First-principles data

With rev-vdW-DF2, we obtain for the band of the rock of CH3 bonded to C (mixed with the wag of CH2 bonded to C and Mo; the lower in wavenumber of 2 such; one mode per cell) at the reacting site after the step O-MoCl4* + BEt3 → O-MoEtCl3* + BEt2Cl (earlier: MoCl5 binds at O-H and loses Cl as HCl) on low-cristobalite SiO2(101) (single-silanol coverage: 4.9 nm⁻²) (cell covering 1.6 square nanometres) (remark: such values missed their lab check in r2SCAN+rVV10; the product may have lower forms) a harmonic wavenumber of 874 cm-1.
With harmonic transition-state theory on rev-vdW-DF2, we obtain for SiH4* → SiH3* + H* on acac-precovered Ru(10-15) (1.8 acac/nm²) (1.69 nm² cell, acac: acetylacetonate) (remark: this method missed its lab check on clean surfaces' barriers; an adsorbed state may be short-lived; it may split as it lands) a log10 of the forward rate constant in s⁻¹ (200 °C) of 12.9, a log10 of the forward rate constant in s⁻¹ (300 °C) of 12.9 and a log10 of the forward rate constant in s⁻¹ (400 °C) of 12.9.
Calculations on nitrogen in an interstitial position (N_i) in orthorhombic perovskite PbZrO3 in Pbam with r²SCAN with HSE06 band edges (remark: a lower state may be missing) yield a zero phonon line (electron capture at charge 0) of 2.15 eV, a relaxation energy (electron capture at charge 0) of 1.17 eV and an emission width at 300 K (electron capture at charge 0) of 0.69 eV.
Calculations on antipolar o-ZrO2 (Pbca) with Ti substituted at 12.5% of the cation sites (on a (111) polar-phase template at -2% epitaxial strain, in its own energetically favored orientation, one Zr28Ti4O64 quasirandom configuration) with r²SCAN+rVV10 yield a mean Bader charge of Ti of 2.36 e, a mean Bader charge of Zr of 2.69 e and a mean Bader charge of O of -1.32 e.